reaction CH3COOH + Ge(OH)3(OGe(OH)3) → Ge(OH)3(OC(O)(CH3)) + Ge(OH)4 in aqueous solution, undissociated molecules at 1 mol/L in pure water, no explicit solvent; ωB97M-V/SMD//B3LYP-D4 (remark: checked against only a few measurements); Gibbs energy of reaction at 25 °C 4.3 kJ/mol; electronic energy of reaction 11.2 kJ/mol
amorphous In-Ga-Zn-O (In:Ga:Zn = 1:2:1), Zn atom (bonded to 4 O; 3.42 Å from the defect) at an O vacancy holding one H (charge +1; as H on metal; the missing O was bonded to 1 In, 1 Ga and 1 Zn; nearest metals Ga at 1.7 Å, Zn at 1.9 Å, In at 2.9 Å, Zn at 3.5 Å and Ga at 3.5 Å); r2SCAN (remark: not checked against measurements; a learned potential made the glass; includes a lasting rearrangement of the glass; without the cell's charged background, about 0.2 eV higher per unit of positive charge; with the core hole its sign may differ); initial-state Zn 1s binding-energy shift (relative to its element's mean in the defect-free film) 0.09 eV; initial-state Zn 1s binding-energy shift (relative to the same atom without the defect) 0.09 eV
baddeleyite-type HfO2, Zr_Hf–V_O, on the O site with 4 Hf neighbours at a mean 2.20 Å, net spin 1 μB at charge -1 and 0 μB at charge -2; HSE06 (remark: the spin is unsure; the host also self-traps holes; such energies were too low in their lab check); vertical emission energy if radiative (hole capture at charge -2) 4.91 eV
NiSi2 (space group Fm-3m), suspended (100)-oriented film, 1.79 nm in thickness,, 13 atomic layers, both faces Si-terminated, 300 K, current along [001]; RPBE on rescaled r2SCAN geometries (remark: not checked against measurements); ballistic conductance per width (Fermi level shifted by -0.2 eV) 15.2 G₀/nm; ballistic conductance per width (Fermi level shifted by -0.1 eV) 15.6 G₀/nm; ballistic conductance per width (Fermi level shifted by +0.1 eV) 15.7 G₀/nm; ballistic conductance per width (Fermi level shifted by +0.2 eV) 15.1 G₀/nm
wurtzite Al0.75Sc0.25N with P on 8.33% of the anion sites, stress-free, one quasi-random Al36Sc12P4N44 cell, uniform polarization reversal through the layered hexagonal structure; r2SCAN+rVV10; mean travel of the anions relative to the cations 1.035 Å; effective charge of an anion over its travel -2.99 e
the gas-phase reaction InH2(SiH3) → InH + SiH4; ωB97M-V//PBE0-D3(BJ) (remark: not checked against measurements); activation enthalpy at 298 K (one step) 144.9 kJ/mol; Gibbs energy of activation at 298 K and 1 bar (one step) 154 kJ/mol; Gibbs energy of activation at 500 K and 1 bar (one step) 160 kJ/mol; Gibbs energy of activation at 700 K and 1 bar (one step) 166 kJ/mol
amorphous In-Ga-Zn oxide (In:Ga:Zn = 5:1:6), O atom (bonded to 1 In and 3 Zn; 3.86 Å from the defect) at an O vacancy holding one H (charge -1; as H on metal; the missing O was bonded to 1 In and 3 Zn; nearest metals Zn at 1.6 Å, Zn at 1.8 Å, In at 2.0 Å, Zn at 2.2 Å and Zn at 3.1 Å); HSE06 on r2SCAN geometries (remark: such values missed their lab check; a learned potential made the glass; it may ionize in a larger cell; metals trap two of the electrons, and in HSE06 such forms are almost never as stable as charge +1); quadrupole coupling C_Q of ¹⁷O 1.65 MHz
the aqueous cleavage of the Si-O bond of Si(OH)F2-OH by HF with H3O⁺, 3 further explicit waters, etchant at 1 mol/L, its parts already together, associative path; LC-ωPBE-D3(BJ)/SMD//B3LYP-D4 (remark: this method missed its lab check); Gibbs energy barrier at 25 °C (largest rise from the reactants or any minimum reached first) 52.2 kJ/mol; log10 of the Eyring rate per bond in s⁻¹ (25 °C, 1 mol/L of preassociated etchant) 3.6
distorted cubic TaN(100) without adsorbates, C atom (bonded to 3 H and C; one of 2 alike) of intact adsorbed iPrOH, coverage 0.65 per nm²; r2SCAN ΔSCF on r2SCAN+rVV10 geometries (remark: not checked against measurements; the thin slab distorts; the surface is metastable, as it has a lower form; the slab is probably too thin, so it may be 0.4 eV off); initial-state part of the C 1s shift (relative to C bonded to 3 H and C in gaseous iPrOH, after adding the adsorbate-free surface's work function) 0.77 eV
gas-phase reaction SnEt4 + HF → SnEt3F + C2H6; CCSD(T)//PBE0-D3(BJ) (remark: not checked against measurements; the barrier from the reactants' complex may be much higher); activation enthalpy at 298 K (one step, from separated reactants) 93.8 kJ/mol
TiSi2(001) (Strukturbericht C54, clean surface), Cl atom (in Cl2Si2; bonded to Si; one of 2 alike) of reacted Si2Cl6 (split into Cl2Si2 (on Si and Ti), 3 × Cl (on Ti) and Cl (on Si and Ti)), coverage 0.64 per nm²; r2SCAN+rVV10 (remark: the thin slab distorts; the surface is metastable, as it has a lower form; other products may be lower); bond length Cl-Si 2.06 Å; height above the adsorbate-free surface's top heavy atom 3.6 Å
polar orthorhombic (Pca21) Hf0.5Zr0.5O2 with Al on 12.5% of the cation sites and W on 6.25% of the cation sites, stress-free, one quasi-random Hf13Zr13Al4W2O64 cell, single domain, axis 1 the long one and 3 along the polarization as counted from fluorite; r2SCAN+rVV10 (remark: not checked against measurements); piezoelectric constant e33 -2.22 C/m²; piezoelectric constant e31 -3.36 C/m²; piezoelectric constant e32 -2.26 C/m²; piezoelectric constant e15 -0.64 C/m²; piezoelectric constant e24 0.63 C/m²
amorphous In-Ga-Zn-O (In:Ga:Zn = 2:1:1), O atom (bonded to 2 In and 1 Ga; 3.18 Å from the defect) at an O vacancy holding one H (charge -1; as H on metal; the missing O was bonded to 1 In, 1 Ga and 1 Zn; nearest metals In at 2.2 Å, In at 2.6 Å, Ga at 3.3 Å, Zn at 3.6 Å and Ga at 3.8 Å); r2SCAN (remark: not checked against measurements; a learned potential made the glass; it may ionize in a larger cell; metals trap two of the electrons, and in HSE06 such forms are almost never as stable as charge +1; includes a lasting rearrangement of the glass; without the cell's charged background, about 0.2 eV higher per unit of positive charge; with the core hole its sign may differ); initial-state O 1s binding-energy shift (relative to its element's mean in the defect-free film) -0.34 eV; initial-state O 1s binding-energy shift (relative to the same atom without the defect) -0.10 eV
HfO2 with the monoclinic P21/c structure and dual cation substitution by Y (6.25%) and Ta (6.25%), clamped to the polar phase's (001) plane at +2% biaxial strain, in its own lowest orientation, one quasi-random Hf28Y2Ta2O64 cell; PBEsol (remark: not checked against measurements); mean static permittivity (at fixed strain) 18.8; static permittivity normal to the film (at fixed strain, with its long axis in the film's plane and its twofold axis in the film's plane) 21.6; mean optical permittivity 4.97; lowest principal static permittivity (at fixed strain) 15.6; middle principal static permittivity (at fixed strain) 19.0; highest principal static permittivity (at fixed strain) 21.7
amorphous SiO2 with 4.1 OH/nm², SiH4 adsorbed, 1.45 nm² cell; transition-state theory on ωB97M-V//r2SCAN+rVV10 (remark: not checked against measurements; one patch of a glass that a learned potential made; the slab has a lower form); Arrhenius activation energy of molecular desorption (250 °C) 0.26 eV; log10 of the rate constant of molecular desorption in s⁻¹ (150 °C) 11.1; log10 of the rate constant of molecular desorption in s⁻¹ (250 °C) 11.7; log10 of the rate constant of molecular desorption in s⁻¹ (350 °C) 12.0; log10 of the rate constant of molecular desorption in s⁻¹ (450 °C) 12.3
gas-phase reaction SiH3OC(CF3)(CHC(CF3)(O)) → SiHOC(CF3)(CHC(CF3)(O)) + H2; ωB97M-V//PBE0-D3(BJ) (remark: not checked against measurements; a ground state's spin is unsure); reaction enthalpy at 298 K 106.7 kJ/mol
one B atom on free-standing monolayer h-BN with a divacancy, where it lands; RPBE-D3(0) on r2SCAN+rVV10 geometries; net spin moment 1 μB
[Ga(NO3)2(H2O)4]⁺ dissolved in water, octahedral, singlet, ligand bound by 2 O; ligand, in any protonation state: nitrate; ωB97M-V/SMD//B3LYP-D4 with 12 explicit outer waters; total intrinsic atomic orbital charge on the outer waters 0.53 e
Mo (space group Im-3m), free-standing 2.11 nm diameter [111] nanowire, 61 atoms per repeat, 300 K, current along the wire; RPBE on rescaled r2SCAN geometries (remark: not checked against measurements; the k-mesh may miscount a channel); ballistic conductance (Fermi level shifted by -0.2 eV) 51.4 G₀; ballistic conductance (Fermi level shifted by -0.1 eV) 48.1 G₀; ballistic conductance (Fermi level shifted by +0.1 eV) 61.4 G₀; ballistic conductance (Fermi level shifted by +0.2 eV) 66.7 G₀
asymmetric 52.2° grain boundary (3 -4 0)/(2 -11 10) (Σ75) in fcc Ag; PBEsol + Landauer transport (remark: the same calculation in r2SCAN missed its lab check; a form of nearly equal energy has another resistance; a lower structure may exist; may depend on the cell's size; may not be converged); specific resistance 0.199 fΩ m²; mean electron reflection probability 15.2 %; Landauer conductance per area 0.7633 ×10¹⁵ S/m²
OH-terminated a-WO3 (4.1 OH/nm²) as a model for tungsten native oxide, reaction O-H* + MoO2Cl2 → O-MoO2Cl* + HCl at a full inhibitor layer of (dimethylamino)trimethylsilane (bound by SiMe3(NMe2) + H* → SiC3H9* + C2H7N; 2.7 per nm²), 1.46 nm² cell; r2SCAN+rVV10 (remark: not checked against measurements; one patch of a glass that a learned potential made); reaction energy (from the separated reactants to the separated products) 1.52 eV
amorphous Al2O3 with 7.2 OH/nm², reaction imidazole → N2C3H3* + H* (by N-H scission), 1.11 nm² cell, gas at 10 Pa; transition-state theory on optB88-vdW//r2SCAN+rVV10 (remark: r2SCAN+rVV10 missed its lab check on sticking probabilities; one patch of a glass that a learned potential made; the slab has a lower form; with estimated vibrations); log10 of the rate constant of the reaction from the adsorbed state in s⁻¹ (250 °C) -5.5
monoclinic ZrO2, Ca_Zr center, net spin 1 μB at charge -1 and 0 μB at charge -2; HISS (remark: one charge is never the lowest (negative U); such values missed their lab check); effective phonon energy (charge -1, along the -1/-2 configuration coordinate) 39 meV; relaxation energy (charge -2, from the geometry of charge -1) 1.50 eV; Huang Rhys factor (charge -2, from the geometry of charge -1) 32; effective phonon energy (charge -2, along the -1/-2 configuration coordinate) 42 meV; emission width at 0 K (electron capture at charge -1) 0.62 eV
gaseous Sb(vinyl), name: vinylantimony; ωB97X-D3(BJ); zero-point energy 1.124 eV; lowest harmonic wavenumber 248 cm-1; highest harmonic wavenumber 3220 cm-1
the gas-phase dissociation Ta(tBu)Cl4⁻ → Ta(tBu)Cl3 + Cl⁻; ωB97M-V//ωB97X-D3(BJ) (remark: not checked against measurements); dissociation energy at 0 K 2.36 eV
CH3NCH adsorbed on Si-terminated IrSi(011) (axes b < a < c); RPBE//rev-vdW-DF2 (remark: the same calculation in rev-vdW-DF2 missed its lab check); formation energy (against CH4(g), NH3(g) and H2(g)) 2.42 eV
one Pd atom on free-standing pristine monolayer WSe2 in the 1H phase, under 6% biaxial tension; r2SCAN+rVV10 (remark: this method missed its lab check); binding energy (at its deepest site, against the free atom, positive if bound) 2.67 eV; energy relative to the free atom (at the transition state for passing through) -1.21 eV; energy relative to bulk Pd (at its deepest site) 1.77 eV; energy relative to bulk Pd (at the transition state for passing through) 3.23 eV
GaAs (space group F-43m), (111) intrinsic stacking fault, under 3% compressive strain along the plane's normal, counting the work against that constant stress; LDA on r2SCAN geometries (remark: not checked against measurements); fault energy 70.3 mJ/m²
Cu2LiSi (space group Fm-3m); PBEsol (remark: not checked against measurements); electron-phonon coupling constant λ 0.269; transport electron-phonon coupling constant λ_tr 0.287; logarithmic average phonon energy ω_log 19.4 meV
rutile TiO2, Ag_Ti center, net spin 1 μB at charge 0 and 0 μB at charge -1, in a metastable form at charge 0; HISS + one-dimensional multiphonon theory with HSE06 coupling (remark: the spin is unsure; depends on the cell's size; from an extrapolated curve; such values missed their lab check badly, and real capture can be far faster); direct multiphonon capture cross-section at 300 K (electron capture at charge 0) 3.6e-24 cm²
(31-40) 180° domain wall in wurtzite LiI, an IDB* with a kink every 3½ cells, whose step moves those kinks; r2SCAN+rVV10 (remark: this method missed its lab check); expansion across the wall 7 pm
Ce-substituted Pca2₁ ZrO2, 9.38% of cation sites, stress-free, one quasi-random Zr29Ce3O64 cell, lowest unconstrained path found for polarization reversal in 32 formula units; HSE06 on r2SCAN+rVV10 geometries (remark: not checked against measurements); switching barrier 24.6 meV per formula unit